| Formula | Case | Theory | Shortest bond from adsorbate H to surface Ru [Å] |
|---|---|---|---|
| H adatom on Ru(0001) precovered with 7.9 CO per nm² | A = 1.02 nm² | rev-vdW-DF2 | 1.89 |